a ZnAl7As8(311) slab (F-43m) was studied in r2SCAN, where its surface formation energy equals 0.94 J/m^2.

Sm2O2(CO3) (Cmcm) was studied in r2SCAN, where its formation energy per atom equals -3.05 eV atom⁻¹.

Within a calculation of effective masses (r2SCAN on HSE06's structure, without spin-orbit coupling), BeGaSiN3 (Cc) is found to have a magnitude of the exchange splitting of the conduction band edge of 0.00 eV, a CB to CB+1 separation ΔE at the CBM k-point of 0.81 eV, a closest approach in energy of the top valence band to the next lower band around the VBM of 0.00 eV, a hole effective mass in the lightest direction of 1.48 m_e, a hole effective mass in the heaviest direction of 2.63 m_e and a splitting between the spin-up and spin-down valence band maxima of 0.00 eV.

Within r2SCAN, Cu28Be3Ge5 (Cm) is found to have a theoretical band gap of 0.00 eV.

Al8C3N4 (R-3m) was studied in r2SCAN, where its formation energy per atom equals -0.86 eV atom⁻¹.

Within r2SCAN+rVV10, CsNbO3 (P4mm) is found to have a density ρ of 5.14 g/cc, a decomposition energy ΔEd (compound minus competing phases) of 49 meV per atom and a cohesive energy per atom of 5.95 eV atom⁻¹.

The (111) surface of (CO2)(TeF6) (Cmmm) was studied in r2SCAN+rVV10, where its ionization potential equals 9.31 eV.

Within HSE06+D3, KMg2BiTe (Pnma) is found to have a theoretical minimum direct band gap of 1.51 eV, a theoretical Eg (with SOC) of 1.18 eV, a density ρ of 4.59 g/cc and a decomposition energy ΔEd (compound minus competing phases) of 41 meV per atom.

Li2Be7Nb2O11 (R3m) was studied in r2SCAN, where its K0 equals 195 GPa.

TiTa3S6 (P63/mcm) was studied in r2SCAN+rVV10, where its shear modulus G equals 78 GPa and its Young's modulus equals 189 GPa.

The (001) surface of MgNi8In3N2 (P2/m) was studied in r2SCAN (remark: on (001), C next to Ni, O to Mg and Ni), where its r2SCAN CO2* dissociation barrier equals 0.38 eV.

Within r2SCAN, a Ta3VP4(11-20) slab (P63/mmc) is found to have an electron work function of 4.31 eV.

LiScO2 (I41/amd) was studied in HSE06, where its total magnetic moment per atom equals 0.00 μ_B/atom.

Within r2SCAN, an ordered Mn2Ge0.5Si0.5(111) slab (P4mm) is found to have a surface formation energy of 1.43 J/m^2.

Within r2SCAN+rVV10, PtTiS4 (P-3m1) is found to have a theoretical band gap of 0.31 eV.

AcAl2 (I41/amd) was studied in r2SCAN (remark: another defect is cheaper), where its minimum swap energy ΔE_swap over pairs of unlike atoms equals 3.62 eV.

Within r2SCAN+rVV10, RbAgHfTe3 (Cmcm) (remark: without spin-orbit coupling) is found to have a theoretical band gap of 0.06 eV.

ordered SnSe0.75S1.25 (Cm) was studied in r2SCAN+rVV10, where its total magnetic moment per atom equals 0.00 μ_B/atom.

Within r2SCAN, NaTcO4 (Cmcm) is found to have an average volume per atom of 16.1 Å3/atom.

Within r2SCAN, NaMgSiTeSe2 (C2/m) is found to have a formation energy per atom of -0.97 eV atom⁻¹.

Cu2ZnSiTe4 (Pc) was studied in HSE06, where its theoretical minimum direct band gap equals 1.65 eV, its theoretical Eg (with SOC) equals 1.26 eV, its density ρ equals 5.63 g/cc and its decomposition energy ΔEd (compound minus competing phases) equals -10 meV per atom. In experiments on Cu2ZnSiTe4 (stannite, I-42m), the density is 5.77 g/cm³ (300 K, X-ray). In experiments on Cu2ZnSiTe4 (tetragonal, I-42m), the band gap is 1.47 eV.

BaTa2O6 (Fm-3m) was studied in r2SCAN, where its average volume per atom equals 14.1 Å3/atom.

Mo3ZnSi5 (P3221) was studied in r2SCAN, where its density ρ equals 6.72 g/cc, its cohesive energy per atom equals 4.99 eV atom⁻¹ and its N(EF) equals 0.425 per eV per atom.

LiHfPtGa (F-43m) was studied in r2SCAN+rVV10, where its formation energy per atom equals -0.88 eV atom⁻¹.

TiMnAs (Pnma) was studied in r2SCAN, where its maximum on-site magnetic moment equals 2.83 μ_B, its saturation magnetisation μ_0M_s equals 0.55 T, its magnitude of the spin polarisation of the Fermi-level density of states equals 49 % and its E(lowest non-FM order) − E(FM) equals 58.6 meV per magnetic atom.

Within r2SCAN, LaRuGe (P21/c) is found to have a total magnetic moment per atom of 0.00 μ_B/atom.

a NaLaTi2O6(111) slab (Pmc21) was studied in r2SCAN, where its surface formation energy equals 1.21 J/m^2.

Within r2SCAN+rVV10, Ru9Zn6GeSb8 (Fm-3m) is found to have a shear modulus G of 81 GPa and a Young's modulus of 207 GPa.

Within r2SCAN+rVV10, RhBi2 (I4/mmm) is found to have a density ρ of 11.96 g/cc, a decomposition energy ΔEd (compound minus competing phases) of 101 meV per atom, a cohesive energy per atom of 3.73 eV atom⁻¹ and a N(EF) of 0.52 per eV per atom. Measurements on RhBi2 (α, P21/c) find a density of 11.86 g/cm³ (pycnometric).

Within HSE06, Zn2GaSbN4 (P-3m1) is found to have a theoretical minimum direct band gap of 1.20 eV.

a Ni20Sn2GeB6(100) slab (Fm-3m) (NSP calculation) was studied in r2SCAN, where its surface formation energy equals 2.16 J/m^2.

Within r2SCAN, a Li3SbO4(100) slab (I-43m) is found to have an ionization potential of 6.28 eV.